* cubic perovskite strontium ferrate(IV) (space group Pm-3m, #221), substitutional Nb on the Sr site, 1 out of 8: r2SCAN meta-GGA density of states within about 0.4 eV of the Fermi level 0.206 states/eV per atom, net spin moment of the cell 34.74 μB, largest spin moment on one atom 3.659 μB
* WVS2Se2 (space group P3m1, #156), neutral missing S atom (site 3 of 4), calculated in a cell of 36 atoms: HSE06+D3(BJ) (remark: doubtful: the run may have ended in a false, metastable or unconverged electronic or spin state) density of states within about 0.4 eV of the Fermi level 0.078 states/eV per atom, spin polarisation near the Fermi level -5.81 %, net spin moment of the cell 4.204 μB, largest spin moment on one atom 1.161 μB
* WCo8 (space group I4/mmm): DFT-LDA density of states within about 0.4 eV of the Fermi level 1.395 states/eV per atom, spin polarisation near the Fermi level -39.89 %, largest spin moment on one atom 1.215 μB
* PdAu4InSn2 (space group Pm, #6), substitutional Sb on the Sn site (next to 6 Au, 2 In and 2 Pd), 1 out of 8: BEEF-vdW density of states within about 0.4 eV of the Fermi level 0.342 states/eV per atom
* ScPt3Al2 (space group P6_3/mmc, #194): rMS-RPBEl density of states within about 0.4 eV of the Fermi level 0.279 states/eV per atom
* HfSnS2Te2 (space group P3m1, #156), neutral antisite Te on the S sublattice (site 1 of 4), calculated in a cell of 36 atoms: r2SCAN+D3(BJ) density of states within about 0.4 eV of the Fermi level 0.300 states/eV per atom
* B20 PdAl, substitutional Pt on the Pd site, 1 out of 16: AM05 density of states within about 0.4 eV of the Fermi level 0.272 states/eV per atom
* ScPd7P2 (space group I4/mmm): r2SCAN+rVV10 density of states within about 0.4 eV of the Fermi level 0.352 states/eV per atom
* YSc2 (space group P-3m1), Zr substituting for Y, 1 in 9: r2SCAN meta-GGA density of states within about 0.4 eV of the Fermi level 1.643 states/eV per atom
* Cd2SnGeAs4 (space group I-42m), neutral Cu interstitial, 32-atom cell: HSE06 hybrid DFT density of states within about 0.4 eV of the Fermi level 0.113 states/eV per atom
* Cu3S2Cl2 (space group I2_13, #199): WC density of states within about 0.4 eV of the Fermi level 0.843 states/eV per atom
* Ta4NbW (space group P4/mmm, #123): r2SCAN-L density of states within about 0.4 eV of the Fermi level 1.164 states/eV per atom
* Ca2CuGa3Al4 (space group C222, #21), substitutional In on the Ga site (5-fold site), 1 out of 9: DFT-LDA density of states within about 0.4 eV of the Fermi level 0.282 states/eV per atom
* Mg7Sn (space group I4/mmm): optB88-vdW density of states within about 0.4 eV of the Fermi level 0.384 states/eV per atom
* Pd2Au2Cu (space group C2/m, #12), substitutional Cd on the Pd site (next to 7 Au, 3 Cu and 2 Pd), dopant: Cd, 25%: HSE06 hybrid DFT density of states within about 0.4 eV of the Fermi level 0.262 states/eV per atom
* Ti3SnC (space group C2/m, #12), substitutional W on the Ti site (site 2 of 2), 1 out of 18: r2SCAN+SOC density of states within about 0.4 eV of the Fermi level 0.859 states/eV per atom